First-principles data

manganese pyroarsenate (Mn2As2O7) in C2/m, (110) face, 2 O termination above Mn; r2SCAN+U; surface energy 0.6 J/m²
AcCl3 in P63/m, (10-10) surface, ending in Cl over Cl and Ac; r2SCAN+rVV10; surface energy 0.3 J/m²